- clean GaAs(110) surface, surface Ga atom (bonded to 3 As, and to Cl of the adsorbate; 0.3 Å below the adsorbate-free surface's top heavy atom) beside the adsorbed product of the step TiCl4 → TiCl3* + Cl*, coverage 0.74 per nm²: r2SCAN on r2SCAN+rVV10 geometries (remark: the product may have lower forms) ground-state QTAIM charge of Ga 0.93 e, final-state Bader charge of Ga, including the core-hole charge 0.93 e
- clean GaN(10-10) surface, surface Ga atom (bonded to 3 N, and to Cl of the adsorbate; level with the adsorbate-free surface's top heavy atom) beside reacted AlCl3 (split into AlCl2 (on Ga and N) and Cl (on Ga)), coverage 1.01 per nm²: r2SCAN on r2SCAN+rVV10 geometries (remark: other products may be lower) ground-state QTAIM charge of Ga 1.61 e, final-state Bader charge of Ga, including the core-hole charge 1.91 e